Computed values

When CsCl-type TiFe is calculated with r2SCAN, the density of electronic states g(E) within roughly 0.2 eV on either side of the Fermi level is 0.188 states/eV per atom and the average Fermi velocity is 5.999 10⁵ m/s.

When fluorite-type LaH2 is calculated with r2SCAN, the density of electronic states g(E) within roughly 0.2 eV on either side of the Fermi level is 0.301 states/eV per atom and the average Fermi velocity is 5.378 10⁵ m/s.

We ran PBEsol on C15 ZrZn2 [Fd-3m, #227] (-3% [001] uniaxial strain, lateral dimensions fixed) and found that its density of electronic states g(E) within roughly 0.2 eV on either side of the Fermi level is 1.189 states/eV per atom and its strain energy Es is 11.57 meV per atom.

When TiSi [Cmmm, #65] (biaxially strained by +2.25% in the (001) plane, cell otherwise fixed) is calculated with PBE, the density of electronic states g(E) within roughly 0.2 eV on either side of the Fermi level is 0.595 states/eV per atom, the strain energy Es is 12.48 meV per atom and the ⟨σ∥⟩ (tension positive) is 5.800 GPa.